[vdW-DF2] adsorbed O3 on bare W(110), coverage 0.88 per nm², reacted: split into 3 × O (on W), 2 O-O bonds opened (remark: the same calculation in r2SCAN+rVV10 missed its lab check): reactive adsorption energy from the gas (negative if exothermic) = -14.01 eV
[B3LYP-D4/C-PCM with no outer waters] Ag(C3H2O4)(H2O)2⁻ (aq), roughly seesaw, singlet, ligand bound by 2 carboxyl O; ligand, in any protonation state: malonate: shortest Ag–O bond distance to the ligand's carboxyl O = 2.213 angstrom, maximum bond length d(Ag–O) to the ligand's carboxyl oxygen = 2.615 angstrom, length of the shortest Ag–OH₂ bond = 2.267 angstrom, maximum Ag–O distance to coordinated water = 2.777 angstrom
[r2SCAN+rVV10//rev-vdW-DF2] SiCl2CH2CHCH2–NiSi(010) adsorption system (nickel/silicon surface termination, Miller indices in the b < a < c setting) (remark: the same calculation in rev-vdW-DF2 missed its lab check): E_f (vs. CH4(g), SiH4(g), HCl(g), H2(g)) = -1.59 eV
[RPBE//rev-vdW-DF2] bond-breaking step MoO2Cl2* → MoOCl2* + O* on silicon-precovered molybdenum (110), 10.7 Si nm⁻², surface cell area 1.12 nm² (remark: an adsorbed state may be short-lived; the barrier may be too high, as the path starts above the reactants' lowest state; the saddle has no imaginary mode on a rigid slab; the surface itself rearranges): ETS − EIS, with the adsorbed reactant as initial state = 0.58 eV
[BEEF-vdW on rescaled rev-vdW-DF2 geometries] Al in place of one Ni atom 0.7 Å below the Si-terminated NiSi2(111) surface (remark: the same calculation in rev-vdW-DF2 missed its lab check on pure metals): Al-for-Ni substitutional energy E_subst (reference states: pure solid Al, pure ferromagnetic solid Ni) = 1.89 eV
[r2SCAN+rVV10] ZrO2 (polar orthorhombic Pca2₁) doped with B on 6.25% of the cation sublattice and charge-balanced by vacancies on 1.56% of O sites, 0 GPa, one Zr30B2O63 quasirandom supercell, spatially uniform +P to −P switching, tetragonal pathway (remark: not checked against measurements; the saddle didn't fully converge; the band's highest image may be no saddle; the tetragonal structure is distorted): energy barrier for polarization reversal = 69.5 meV per formula unit
[ωB97M(2)//PBE0-D3(BJ)] the gas-phase reaction [BBr3]2 → 2 BBr3 (remark: not checked against measurements; the dimer is a loose pair): Δ_dissH(298 K) = 9.4 kJ mol⁻¹
[scalar-relativistic CCSD(T)] isolated neutral V–Sr diatomic system, zero of energy at infinitely separated atoms, lowest electronic state obtained (remark: not checked against measurements): interaction potential at an internuclear distance of 1.5 Å = 15.96 eV, interaction potential at an internuclear distance of 1.6 Å = 10.59 eV, interaction potential at an internuclear distance of 2.4 Å = 0.744 eV
[rev-vdW-DF2] reaction Mo((CH3)3CN)2(N(CH3)2)2* → Mo((CH3)3CN)2(N(CH3)2)* + N(CH3)2* on Si-terminated Mo3Si(110) (remark: the barrier may be far too high, as the path may not begin at the reactant's lowest pose): length of the breaking Mo-N bond in the transition state = 2.96 angstrom, ν_imag of the transition state (magnitude, slab frozen) = 93 cm⁻¹, Bader charge on the adsorbate in the transition state (net) = -0.60 e, change in forward activation energy on including zero-point energy = -0.05 eV
[rev-vdW-DF2] Ti substituting for one Cu atom at a depth of 3.5 Å in Al-terminated θ-CuAl2(001) (remark: this method missed its lab check on pure metals): substitution energy E_sub (Ti on the Cu site, elemental solid reference states) = 1.20 eV
[rev-vdW-DF2] MoSi2(10-11) surface reaction SiHCl* → SiH* + Cl* (hexagonal crystal structure, Si-terminated slab) (remark: this method missed its lab check; the saddle has no imaginary mode on a rigid slab; the surface itself rearranges): ETS − EIS, with the adsorbed reactant as initial state = 0.11 eV
[LAK] Pu2C3-type yttrium sesquicarbide, DFT-r2SCAN optimised crystal structure: ρ₀λ product (constant mean free path approximation) = 60.4 ×10⁻¹⁶ Ω m²
[scalar-relativistic CCSD(T)] an isolated pair of neutral H and Si atoms, lowest electronic state found, relative to the separate atoms (remark: not checked against measurements): interaction potential at an internuclear distance of 0.05 Å = 2939.1 eV, interaction potential at an internuclear distance of 0.07 Å = 1894.4 eV, interaction potential at an internuclear distance of 0.1 Å = 1145.1 eV, interaction potential at an internuclear distance of 0.125 Å = 811.6 eV, interaction potential at an internuclear distance of 0.15 Å = 599.9 eV, interaction potential at an internuclear distance of 0.2 Å = 357.9 eV
[HSE06-D3(BJ)//r2SCAN+rVV10 with a ωB97M-V cluster correction] bromine-covered germanium (001) 2×1 surface, reaction H(g) + Br* → HBr(g) (abstraction by a radical) at a surface Ge atom, 2.56 nm² surface cell (remark: r2SCAN+rVV10 missed its lab check on barriers; no saddle was found): max(Ej − Ei) over all states i and later states j of the reaction path, including the desorbed state = 0.34 eV
[HSE] In vacancy with added H near the amorphous HfO2/amorphous In2O3 interface, z = 3.0 Å into amorphous In2O3, with z = 0 at interface 1 (remark: one site in one model; a broken-symmetry spin state; its depth differs with its charge): net spin polarization N↑ − N↓ in charge state +3 = 1 μB, distance from the H atom to its nearest bonded neighbor, O, in the +3 charge state = 0.967 angstrom, IAO partial charge on H (charge state +3) = 0.37 e, largest local magnetic moment by Hirshfeld analysis, on O, charge state +3 = 0.95 μB
[r2SCAN+rVV10] Sb-doped wurtzite GaN with Sb on 25% of cation sites, stress-free, Ga36Sb12N48 SQS supercell, one configuration, monodomain: elastic stiffness coefficient C33, clamped-ion contribution = 370 GPa